Computed values

Within GGA-PBEsol, the (100) surface plane of tetragonal neodymium oxide bromide [#129] (4.0 Å slab) is found to have a magnetization M of 1.00 μB per atom.
The (111) surface plane of cubic Rb2RuI6 [#225] (6.4 Å slab) was studied in GGA-PBEsol, where its magnetization M equals 0.22 μB per atom.